Computed values

[r²SCAN] cubic monostrontium ruthenate, at 10 GPa: total magnetic moment per atom = 0.41 μ_B/atom; vs lab value: SrRuO3 (orthorhombic) at ambient pressure: saturation moment per atom 0.28 μB (low temperature)
[LDA] Cd1 Mn1 S2 [C2/m, No. 12], +1% biaxial strain in the (001) plane: total magnetic moment per atom = 0.00 μ_B/atom
[PBE] B4 Co1 Fe1 Mo4 [P4/m, No. 83], +2% biaxial strain in the (110) plane: total magnetic moment per atom = 0.21 μ_B/atom
[LDA+U] BaFe2HfO6 [R3]: total magnetic moment per atom = 0.00 μ_B/atom
[PBE+U] B3 Ca1 Cr1 O7 [Cmme, No. 67]: total magnetic moment per atom = 0.25 μ_B/atom
[HSE06] Cr2 Sb1 Te1 [P-6m2, No. 187], -2.4% biaxial strain in the (0001) plane: total magnetic moment per atom = 1.76 μ_B/atom
[PBE] LaYFe2O6 [P4/mmm]: total magnetic moment per atom = 0.58 μ_B/atom
[PBE] Co3 Mn3 Pt2 [P4mm, No. 99], -1% biaxial strain in the (001) plane (remark: not the ground state): total magnetic moment per atom = 2.07 μ_B/atom
[AM05] As1 Cr1 Pt1 [P-62m, No. 189], on the lattice of CrNiAs: total magnetic moment per atom = 0.95 μ_B/atom
[PBEsol] B4 Co1 Fe3 [C222, No. 21]: total magnetic moment per atom = 0.51 μ_B/atom
[PBEsol] Fe1 Mo2 [P-3m1, No. 164], P-3m1 order with 50% unlike pairs: total magnetic moment per atom = 0.82 μ_B/atom
[PBE] Co3 N1 V1 [Pm-3m, No. 221], +1% biaxial strain in the (001) plane: total magnetic moment per atom = 0.97 μ_B/atom
[WC] Mg2 Mn1 O6 Ti1 [P4/mmm, No. 123] (remark: not the ground state): total magnetic moment per atom = 0.30 μ_B/atom
[LAK] FePtPdNi [Pmmm], -1.5% biaxial strain in the (010) plane: total magnetic moment per atom = 1.26 μ_B/atom
[r²SCAN] F3 Li1 Mn1 [P2_13, No. 198] (remark: not the ground state): total magnetic moment per atom = 1.00 μ_B/atom
[PBEsol] Al1 C1 Mn2 Sc1 [P4/mmm, No. 123], spins ferromagnetic: total magnetic moment per atom = 0.49 μ_B/atom